When RbScSiSe4 in P21/m, no. 11 is calculated with r2SCAN+rVV10, the nearest neighbours (Si–Se) is 2.23 Å, the nearest neighbours (Sc–Se) is 2.68 Å and the nearest neighbours (Rb–Se) is 3.26 Å.

When La6AgIn in I4/mmm is calculated with r2SCAN meta-GGA, the nearest neighbours (La–Ag) is 3.36 Å, the nearest neighbours (La–In) is 3.36 Å and the nearest neighbours (La–La) is 3.38 Å.